Computed values

When Ir2Rh3Pt2 (P-1, No. 2) is calculated with HISS, the density of states within about 0.4 eV of the Fermi level is 0.802 states/eV per atom.

When the (110) surface of Heusler ScPd2Al (Fm-3m) (11.1 Å film) is calculated with mBEEF (remark: doubtful: it includes the strain energy of another functional's geometry), the surface energy is 1.31 J/m2.

We ran HSE on Nb9SeS8 (R3m, No. 160) (dopants on nearby sites) (remark: doubtful: it includes the strain energy of another functional's geometry) and found that its interaction energy of the pair (negative for attraction) is -0.115 eV.

When Sb substituting for Se (site 3 of 3) in Sr4SSe3 (P2/c) (1 in 12) is calculated with r²SCAN, the lattice constant a is 7.608 Å, the lattice constant b is 8.884 Å, the lattice constant c is 7.685 Å, the mean distance from the doped site to its 6 nearest neighbours is 3.227 Å and the change in volume per atom is 1.757 %.

When Zr_La in LaIrAl3 (I4mm, No. 107) (sublattice concentration 1/5) is calculated with LDA+U+SOC, the density of states within about 0.4 eV of the Fermi level is 0.566 states/eV per atom.

When V_As^0 (site 5 of 5) in In4Ga2PAs5 (Pmm2, No. 25) (periodic cell with 24 atoms) is calculated with PBE0 (remark: doubtful), the net spin moment of the cell is 0.002 μB and the largest spin moment on one atom is 0.001 μB.

We ran r2SCAN+SOC on Pd_Tl^0 in YPdTl (P31m, No. 157) (periodic cell with 27 atoms) and found that its density of states within about 0.4 eV of the Fermi level is 0.586 states/eV per atom.

We ran PBEsol+DMFT on the (100) face of YNi4Sb2 (P42/mnm, No. 136) (thickness t = 3.7 Å) and found that its largest lasting moment of a d shell in the paramagnet is 0.422 μB, its largest instantaneous moment of a d shell is 1.008 μB and its mass enhancement of the quasiparticles is 2.004.

We ran GGA-PBEsol on the (10-10) surface of Ca2RhIn3 (P63/mmc) (15.3 Å film) and found that its surface energy is 0.80 J/m2.

When Pd_Ni in Ni3Ga7 (Im-3m, No. 229) (sublattice concentration 1/12) is calculated with r2SCAN+rVV10, the density of states within about 0.4 eV of the Fermi level is 0.240 states/eV per atom.

When beta-OsP4 (P-1, No. 2) is calculated with r²SCAN, the volume is 15.6 Å³/atom.

We ran GGA-PBEsol on the (101) face of ordered TiIn0.8Al0.2 (P4/mmm, No. 123) (thickness t = 8.7 Å) and found that its density of states within about 0.2 eV of the Fermi level is 1.135 states/eV per atom.

When Al2S2Se (C2/m) is calculated with HSE06+D3, the mean electron effective mass is 0.62 m_e.

We ran HSE on the (100) surface of CuClI (P-1) (8.1 Å film) (remark: doubtful: it includes the strain energy of another functional's geometry) and found that its surface energy is 0.24 J/m2.

We ran GGA-PBEsol on V_O^0 (2-fold site) in SnZnGe2O6 (R3, No. 146) (40-atom simulation cell, with respect to the elemental phases) (remark: doubtful: a label or description may not fit the structure that was computed) and found that its formation energy is 2.43 eV.

When Ga_Zn (site 2 of 2) in BeHgZn2Te4 (I-4, No. 82) (sublattice concentration 1/10) is calculated with r2SCAN+D3(BJ)-ATM, the substitution energy is 1.34 eV.